Within r²SCAN, interstitial Cu at the Al0.25Ga0.75As/GaAs(001) interface (0.78·10¹⁴ at./cm²) is found to have a bulk-to-interface segregation energy ΔE_seg (GaAs bulk reference) of -0.08 eV and a bulk-to-interface segregation energy ΔE_seg (Al0.25Ga0.75As bulk reference) of 0.00 eV.
Within r²SCAN, the Al0.25Ga0.75N/GaN(0001) heterojunction with an interfacial C_N defect (2.85·10¹⁴ at./cm²) is found to have a bulk-to-interface segregation energy ΔE_seg (GaN bulk reference) of -0.01 eV, a bulk-to-interface segregation energy ΔE_seg (Al0.25Ga0.75N bulk reference) of -0.35 eV and a partition energy in Al0.25Ga0.75N relative to GaN of 0.35 eV.
TiN(111)/Si(111) interface with As substituted for Si (1.95·10¹⁴ at./cm²) was studied in HSE (remark: the reference site may not be converged; a lone dopant may differ; an idealized interface; the same calculation in r2SCAN failed its lab check), where its interface segregation energy E_seg with respect to bulk Si equals -1.10 eV.
Within HSE, As in place of Si at the interface of NiSi(101) on Si(111) (1.95×10¹⁴ per cm²) (remark: a lone dopant may differ; an idealized interface; the same calculation in r2SCAN failed its lab check) is found to have an interface segregation energy E_seg with respect to bulk Si of -1.08 eV, a bulk-to-interface segregation energy ΔE_seg (NiSi bulk reference) of -1.09 eV, a partition energy ΔE_part (NiSi − Si) of 0.02 eV and a ΔSBH for electrons (doped − undoped) of 0.10 eV.
Within HSE, Se in place of P at the interface of TiN(001) on InP(001) (1.43×10¹⁴ per cm²) (remark: the reference site may not be converged; a lone dopant may differ; an idealized interface; the same calculation in r2SCAN failed its lab check on Si and Ge) is found to have a bulk-to-interface segregation energy ΔE_seg (InP bulk reference) of -1.37 eV.
substitutional Co on the Pt site at the PtSi(001)/Si(001) interface (0.84·10¹⁴ at./cm²) was studied in r²SCAN (remark: an idealized interface; this method failed its lab check), where its bulk-to-interface segregation energy ΔE_seg (PtSi bulk reference) equals 0.29 eV.
Within HSE, Bi in place of Ge or Si at the interface of NiSi0.5Ge0.5(010) on Si0.5Ge0.5(001) (1.62×10¹⁴ per cm²) (remark: the reference site may not be converged; an idealized interface; the same calculation in r2SCAN failed its lab check) is found to have a bulk-to-interface segregation energy ΔE_seg (Si0.5Ge0.5 bulk reference) of -1.03 eV, a bulk-to-interface segregation energy ΔE_seg (NiSi0.5Ge0.5 bulk reference) of -0.96 eV and a partition energy in NiSi0.5Ge0.5 relative to Si0.5Ge0.5 of -0.07 eV.
type-A CoSi2 contact on Si(111), CoSi2(111)∥Si(111), with Ga dopant atoms on interfacial Si sites (0.65·10¹⁴ at./cm²) was studied in r²SCAN (remark: the contact is strongly strained; an idealized interface; this method failed its lab check), where its interface segregation energy E_seg with respect to bulk Si equals -0.68 eV and its bulk-to-interface segregation energy ΔE_seg (CoSi2 bulk reference) equals -0.68 eV.
C substituting for As at the Al(001)/GaAs(001) interface, As-terminated (1.56·10¹⁴ at./cm²) was studied in r²SCAN (remark: an idealized interface; this method failed its lab check on Si and Ge), where its bulk-to-interface segregation energy ΔE_seg (GaAs bulk reference) equals -0.75 eV and its ΔSBH for electrons (doped − undoped) equals 0.18 eV.
interfacial antimony impurity on germanium lattice sites, NiGe(212) on Ge(001) (1.55·10¹⁴ at./cm²) was studied in HSE (remark: the contact is strongly strained; the reference site may not be converged; an idealized interface; the same calculation in r2SCAN failed its lab check), where its interface segregation energy E_seg with respect to bulk Ge equals -1.17 eV, its bulk-to-interface segregation energy ΔE_seg (NiGe bulk reference) equals -0.49 eV and its partition energy ΔE_part (NiGe − Ge) equals -0.68 eV.
interstitial Cl at the Si0.75Ge0.25/Si(001) interface (1.69·10¹⁴ at./cm²) was studied in HSE (remark: the alloy is an ordered stand-in), where its interface segregation energy E_seg with respect to bulk Si equals -0.07 eV, its bulk-to-interface segregation energy ΔE_seg (Si0.75Ge0.25 bulk reference) equals 0.00 eV and its partition energy ΔE_part (Si0.75Ge0.25 − Si) equals -0.07 eV.
F_i at the TiN(001)/Si(001) interface (1.35·10¹⁴ at./cm²) was studied in HSE (remark: the contact is strongly strained; an idealized interface; the same calculation in r2SCAN failed its lab check), where its interface segregation energy E_seg with respect to bulk Si equals -2.59 eV, its bulk-to-interface segregation energy ΔE_seg (TiN bulk reference) equals -5.39 eV and its partition energy ΔE_part (TiN − Si) equals 2.79 eV.
Within r²SCAN, interfacial carbon impurity on silicon lattice sites, ScSi(010) on Si(001) (1.69·10¹⁴ at./cm²) (remark: another sort of site lies lower; a lone dopant may differ; an idealized interface; this method failed its lab check) is found to have an interface segregation energy E_seg with respect to bulk Si of -0.57 eV, a bulk-to-interface segregation energy ΔE_seg (ScSi bulk reference) of -1.30 eV and a partition energy ΔE_part (ScSi − Si) of 0.73 eV.
Within r²SCAN, interfacial boron impurity on silicon lattice sites, ScSi(010) on Si(001) (1.69·10¹⁴ at./cm²) (remark: another sort of site lies lower; a nearly equal site gives another shift; the reference site may not be converged; a lone dopant may differ; an idealized interface; this method failed its lab check) is found to have an interface segregation energy E_seg with respect to bulk Si of -1.01 eV, a bulk-to-interface segregation energy ΔE_seg (ScSi bulk reference) of -1.37 eV and a partition energy ΔE_part (ScSi − Si) of 0.36 eV.
Within r²SCAN, Bi-for-Si substitution at the C49-TiSi2(131)//Si(111) interface (1.3·10¹⁴ at./cm²) (remark: the reference site may not be converged; an idealized interface; this method failed its lab check) is found to have an interface segregation energy E_seg with respect to bulk Si of -1.20 eV, a segregation energy referenced to the C49-TiSi2 interior (negative favours the interface) of -2.42 eV and a partitioning energy of the impurity between C49-TiSi2 and Si, referenced to bulk Si of 1.21 eV.
Within r²SCAN, interfacial aluminum impurity on silicon lattice sites, epitaxial CoSi2(111) on Si(111), type B (0.65·10¹⁴ at./cm²) (remark: the contact is strongly strained; an idealized interface; this method failed its lab check) is found to have an interface segregation energy E_seg with respect to bulk Si of -1.47 eV and a bulk-to-interface segregation energy ΔE_seg (CoSi2 bulk reference) of -0.49 eV.